DFT results

Calculations on the reaction Pd(NMe3)* + NMe3(g) → Pd(NMe3)2* at a top Pd atom (originally bonded to 4 Cl) on alpha-PdCl₂(110) (1.55 nm² cell) with HSE06-D3(BJ)//r2SCAN+rVV10 (remark: not checked against measurements; a state may be metastable) yield a ΔE of ligand uptake of -0.42 eV.

With r2SCAN-D4//ωB97X-D3(BJ), we obtain for the reactant-side complex (gas-phase insertion, HfI₄ + SiF₂ → Hf(SiF₂I)I₃) (singlet) (remark: not checked against measurements) an enthalpy minus the summed enthalpies of the isolated reactants, all at 298 K of -35.6 kJ mol⁻¹.